Simulation summary

DFT-r2SCAN gives Sr$_2$La$_2$O$_5$ (No. 11) a volume of 17 Å³/atom. DFT-r2SCAN gives In$_2$Ta$_2$O$_5$ (No. 63) a formation energy of -2.4 eV/atom. DFT-r2SCAN gives Ca2Ru3Ir2B4 (Fmmm) a volume of 14 Å³/atom. DFT-r2SCAN predicts that HoMn2Si2 (I4/mmm) (remark: 4f moments left out) has a magnetic moment of 0.0 μB/atom. As measured, HoMn2Si2 (I4/mmm) has a saturation moment per atom of 1.33 μB (ThCr2Si2 type, powder, 4.2 K, at 20 kOe, Faraday method). DFT-r2SCAN gives monoclinic Gd$_2$O$_3$ (No. 12) a formation energy of -3.7 eV/atom. Measurements on Gd2O3 (C2/m) find a formation enthalpy of -1819.6 kJ/mol (monoclinic, 298 K). DFT-r2SCAN gives ZrMnNi (No. 38) a volume of 15 Å³/atom. DFT-r2SCAN gives spinel ZnAl$_2$Se$_4$ a density of 4.86 g/cm³, an energy above competing phases of 42 meV/atom and a cohesive energy of 3.63 eV/atom. Measurements on it find a density of 4.84 g/cm³ (spinel, metastable high-pressure phase, X-ray density). r2SCAN+rVV10 gives YInHfTe$_5$ (No. 143) a magnetic moment of 0.0 μB/atom. HSE06 fit to orders predicts that Fe$_2$OF$_4$ (No. 14) (transition: Néel) has a mean-field Néel temperature by the fit to orders in HSE06 of 574 K, a Curie-Weiss temperature by the fit to orders in HSE06 of -668 K, a magnon bandwidth by the fit to orders in HSE06 of 73 meV and a magnon speed by the fit to orders in HSE06 of 12.5 km/s. DFT-r2SCAN gives HfTi$_2$CdC$_2$ (No. 194) a density of 7.96 g/cm³, an energy above competing phases of 13 meV/atom, a cohesive energy of 6.12 eV/atom and a states at Fermi level of 0.34 per eV per atom. r2SCAN+U gives La$_2$Cu$_2$O$_5$ (No. 55) a formation energy of -2.4 eV/atom. DFT-HSE06 gives TcAs$_4$ (No. 9) a volume of 19 Å³/atom.